Task: estimate the DFT-PBE result for a (0001)-oriented film of Fe3Co2 (approx. thickness: 8 Å, orientation: {111} (parent cubic basis), substitution: Mn for outermost Co).
Answer: net magnetic moment 2.7 μB/atom

Task: estimate the DFT-PBEsol result for a neutral O-site vacancy (v_O) (site 7 of 8) in Al2TaVO8 (space group Cm) (36 atoms/cell).
Answer: net spin moment of the cell 2 μB

Q: What does PW91 give for SrGaAl (space group P-6m2)?
A: The density of states within about 0.2 eV of the Fermi level is 0.531 states/eV per atom and the mean Fermi velocity is 4.668 10⁵ m/s.

Task: estimate the DFT-PBEsol result for the Cs2PtH6 (110) surface (space group Fm-3m) (6.3 Å thin film).
Answer: distance between the film's outermost nuclei 5.053 Å and shortest distance between two atoms 1.628 Å

Task: estimate the PBE+D3(BJ) result for Bi3Se4 (space group R-3m).
Answer: density of states within about 0.2 eV of the Fermi level 0.396 states/eV per atom

Q: What does r2SCAN+rVV10 give for a neutral Se-site vacancy (V_Se) in MoSeTe (space group P63mc) (pure-element reservoirs, 24-atom supercell) (remark: doubtful: it includes the strain energy of another functional's geometry)?
A: The formation energy is 3.5 eV.

Task: estimate the DFT-PBEsol result for a freestanding sheet of Sn4SO3 (remark: doubtful).
Answer: ionization energy 5.2 eV

Task: estimate the DFT-PBEsol result for a (010)-oriented film of Ta2O5 (film thickness ~13 Å).
Answer: electron affinity 4.7 eV

Q: What does SevenNet-0 (machine-learned potential) give for the NiSi (100) surface (space group Pmmn) (7.4 Å thin film) (remark: doubtful)?
A: The surface energy is 1.2 J/m2.

Task: estimate the PBE0 result for SnPb2Mg3Se6 (space group C2/m).
Answer: theoretical band gap 1.8 eV

Q: What does DFT (r2SCAN) give for the (11-20) surface of Cd2SSe (space group R-3m) (7.8 Å film)?
A: The theoretical smallest direct gap is 0.541 eV.

Q: What does WC give for a (110)-oriented film of InTe (film thickness ~11 Å)?
A: The theoretical band gap is 0.0 eV.

Q: What does DFT-PBEsol give for the HgMg3S2Te2 (11-20) surface (space group P3m1) (10.8 Å thin film)?
A: The ionization energy is 5.2 eV.

Task: estimate the DFT (r2SCAN) result for LuScSiGeO7 (space group P1).
Answer: mean electron effective mass 0.51 m_e

Task: estimate the DFT (LDA) result for the (001) surface of Ti3GaAl2 (space group P2/m) (20.8 Å film).
Answer: density of states within about 0.2 eV of the Fermi level 1.039 states/eV per atom

Task: estimate the AM05 result for the (11-20) surface of SbAs (space group R3m) (6.1 Å film).
Answer: electron affinity 4.3 eV

Task: estimate the DFT-PBEsol result for HfZr3Mn8 (space group P3m1).
Answer: volume 14 Å³/atom

Task: estimate the LAK result for Al6P4SbAs (space group Cm) (remark: doubtful).
Answer: mean electron effective mass 0.35 m_e

Task: estimate the DFT-PBEsol result for the 4H-SiC (10-10) surface (hydrogen-terminated film, 5.3 Å thick).
Answer: surface energy relative to the bulk and H2 molecules -0.019 J/m²

Q: What does MACE-MPA-0 (machine-learned potential) give for Ni3Cd2Sn2 (space group C2/m)?
A: The lowest optical phonon at the zone centre (negative if imaginary) is 57.31 cm⁻¹.

Q: What does DFT (LDA) give for the Sc2AlN3 (001) surface (space group Immm) (4.6 Å thin film) (remark: doubtful: it includes the strain energy of another functional's geometry)?
A: The surface energy is 3.4 J/m2.

Task: estimate the DFT-PBE result for the WTiO4 (100) surface (space group Cmmm) (10.0 Å thin film).
Answer: density of states within about 0.2 eV of the Fermi level 0.486 states/eV per atom

Q: What does HSE06@PBE give for the GeSiO4 (010) surface (space group P21212) (9.4 Å thin film)?
A: The electron affinity is 3.8 eV.

Q: What does PBE+D3(BJ) give for a freestanding sheet of tetradymite-type Sb2SeTe2 (space group R-3m) (3 monolayers)?
A: The electron affinity is 4.4 eV.